We ran r²SCAN on CaZn₂ (space group Imma) and found that its cohesive energy is 2.00 eV per atom.
When K₂Au₂SnS₄ (space group P1̄) is calculated with r²SCAN, the cohesive energy is 3.43 eV per atom.
When Co₂TiSi (space group Fm3̄m) is calculated with r²SCAN+rVV10, the cohesive energy is 5.63 eV per atom.
We ran r²SCAN on rock salt InTe and found that its cohesive energy is 2.72 eV per atom.
We ran AFQMC on villiaumite (NaF) (at the r2SCAN geometry) and found that its cohesive energy is 4.01 eV per atom. Measurements on it find a cohesive energy of 181.9 kcal/mol.
When ThOTe (space group P4/nmm) is calculated with r²SCAN+rVV10, the cohesive energy is 6.84 eV per atom.
We ran RPA on CrSi (space group P2₁3) (at the r2SCAN geometry) and found that its cohesive energy is 4.24 eV per atom.
When L21 Ni₂HfGa is calculated with r²SCAN+rVV10, the cohesive energy is 5.45 eV per atom.
We ran r²SCAN on Ni2SiO4 (space group Fd-3m) and found that its cohesive energy is 5.56 eV per atom.
We ran r²SCAN on orthorhombic Cr₇C₃ and found that its cohesive energy is 4.65 eV per atom. Measurements on Cr7C3 (trigonal, P31c) find a cohesive energy of 5.35 eV per atom (atomization energy from thermochemical data at 298 K).
When A15 Nb₃Pb (space group Pm3̄n) is calculated with r²SCAN+rVV10, the cohesive energy is 5.85 eV per atom.
We ran r²SCAN on CrS (space group C2/c) and found that its cohesive energy is 4.09 eV per atom. In experiments on CrS (phase not stated), the cohesive energy is 824 kJ/mol (heats of formation).
We ran r²SCAN on RbSb (space group P2₁2₁2₁) and found that its cohesive energy is 2.22 eV per atom.
We ran r²SCAN on defect chalcopyrite ZnGa₂S₄ (space group I4̄) and found that its cohesive energy is 3.58 eV per atom.
When L12 PdAu₃ (space group Pm3̄m) is calculated with r²SCAN+rVV10, the cohesive energy is 4.06 eV per atom.
We ran r²SCAN+rVV10 on tetragonal SrWO₄ and found that its cohesive energy is 6.55 eV per atom.